r2SCAN+rVV10 with PBEsol's Born charges and ε∞ gives Ruddlesden-Popper-type Sr₄Ti₃O₁₀ ((001) film clamped to the lattice of LaNiO3, space group Cmce, the ideal Ruddlesden-Popper cell's axes a ≤ b, single domain at 0 K and fixed strain) (remark: this method missed its lab check; the Ruddlesden-Popper cell can't hold tilts that may lower it) a permittivity between fields of ±1 MV/cm (normal to the film) of 53.1, a polarization induced by 1 MV/cm (normal to the film) of 4.62 μC/cm² and an energy density stored at 1 MV/cm (normal to the film) of 2.30 J/cm³.
binary-encounter-Bethe (BEB) theory on G0W0 levels//ωB97X-D3(BJ) gives gaseous GaH3(OH2) (name: aquatrihydridogallium) (remark: not checked against measurements) a total electron-impact ionization cross section at 12 eV of 0.404 Å², a total electron-impact ionization cross section at 15 eV of 1.28 Å², a total electron-impact ionization cross section at 20 eV of 2.77 Å², a total electron-impact ionization cross section at 30 eV of 4.87 Å², a total electron-impact ionization cross section at 50 eV of 6.62 Å² and a total electron-impact ionization cross section at 70 eV of 7.03 Å².
r2SCAN meta-GGA predicts that a near-interface Si dangling bond backed by three O, SiO₂ on Si₀.₇₅Ge₀.₂₅(110) strained to Si (4.3 Å into the amorphous SiO2 from interface 2, total charge 0, reaction: Si• + HCl → Si-Cl + H) (remark: one path at one site in one model; an end point may not be fully relaxed; not checked against measurements) has a reaction energy (final less initial state) of -0.83 eV.
HSE06 on r2SCAN geometries gives 3C-SiC (F-43m) with Pb on 3.12% of the Si sites (1.5×10²¹ cm⁻³) (periodic array of neutral dopants, at the undoped r2SCAN lattice, no spin-orbit coupling) (remark: not checked against measurements) a mean energy of the Pb s level in the conduction band (above the valence band edge) of 5.13 eV, a bottom of the Pb s level in the conduction band (above the valence band edge) of 5.13 eV, a top of the Pb s level in the conduction band (above the valence band edge) of 5.13 eV, a filling of the Pb s level in the conduction band of 0.0 % and a share on Pb of the Pb s level in the conduction band of 27 %.